Computed values

transition-state theory on r2SCAN+rVV10 run on bare Ge(100), with buckled dimers (p(2×2)), reaction MgCp2 → Mg(C5H5)* + C5H5* (dissociative adsorption), in-plane supercell area 1.28 nm² (remark: this method missed its lab check on barriers) finished: log10 of the rate constant of crossing the barrier in s⁻¹ (from an intermediate, 100 °C) = 5.2, log10 of the rate constant of crossing the barrier in s⁻¹ (from an intermediate, 200 °C) = 6.9, log10 of the rate constant of crossing the barrier in s⁻¹ (from an intermediate, 300 °C) = 8.0, log10 of the rate constant of crossing the barrier in s⁻¹ (from an intermediate, 400 °C) = 8.8
PBEsol ΔSCF on r2SCAN+rVV10 geometries run on OH-terminated amorphous InGaZnO4 (6.9 OH nm⁻²), surface O atom (bonded to H and Ga, and to Zr of the adsorbate; donating an H bond to O; 1.4 Å below the adsorbate-free surface's top heavy atom) beside the adsorbed product of the step O-Zr(NMe2)3* + H2O → O-Zr(NMe2)2(OH)* + HNMe2 (earlier: Zr(NMe2)4 binds at O-H and loses NMe2 as HNMe2), θ = 0.86 nm⁻² (remark: its lab check passed, but had no case like this; one small patch, and a learned potential made the glass; the surface is metastable, as it has a lower form; the product may have lower forms) finished: core-level O 1s binding energy (from the vacuum level of the adsorbate-free surface, calibrated to one measured line) = 535.88 eV, core-level O 1s binding-energy shift (relative to the substrate's own line) = 1.23 eV
HSE06 hybrid DFT run on wurtzite GaN (space group P63mc), Ca on Ga's site next to In on Ga's site, charge 0, spin 1/2, about C1 symmetry, nucleus: Ga with 4 N at 1.93 to 1.95 Å, 4.66 Å from the atom with the most spin finished: quadrupole coupling eQVzz/h of ⁶⁹Ga = -5.50 MHz, field-gradient asymmetry η = 0.78, net spin on the atom (in its Voronoi cell) = 0.004 electrons, net p spin on the atom (in its PAW sphere) = 0.004 electrons, net d spin on the atom (in its PAW sphere) = 0.002 electrons
r2SCAN meta-GGA run on 4H-silicon carbide (space group P63mc, hexagonal), pair made of a P-on-C substitution and a Mg-on-Si substitution, on the quasi-cubic site of C and the quasi-cubic site of Si, net spin 3 μB at charge +2 and 2 μB at charge +1 (remark: the spin is unsure; one charge would lose its carrier to a band; such barriers missed their lab check, and real ones can be far lower) finished: classical capture barrier from the configuration-coordinate curves (hole capture at charge +1) = 0.22 eV, Marcus capture barrier (hole capture at charge +1) = 0.22 eV